Calculated properties

1. hexagonal LaMnNi4 (No. 187): r²SCAN net moment 0.8 μB/atom
2. tetragonal Tb2MgPd2 (No. 127): r²SCAN (remark: 4f moments left out) net moment 0.0 μB/atom
3. johachidolite CaAlB3O7: r2SCANh net moment 0.0 μB/atom
4. Sc6IrAg5 (Cmmm): r²SCAN net moment 0.0 μB/atom
5. trigonal NdCu3S3 (No. 162): r²SCAN (remark: 4f moments left out) net moment 0.0 μB/atom
6. tetragonal Lu2CoGa4Ge2 (No. 139): r²SCAN net moment 0.0 μB/atom
7. Ta4GeB (P4/nbm): r²SCAN net moment 0.0 μB/atom
8. monoclinic K2W2O7 (No. 14): r²SCAN net moment 0.0 μB/atom